compound  case  method  remark  segregation energy from an interstitial site in bulk Nb (negative if bound) [eV]
C at the Σ5 (210)[001] symmetric tilt grain boundary in bcc Nb  most stable interstitial site, one solute atom per 0.98 nm²  r²SCAN  this method missed its lab check  -0.74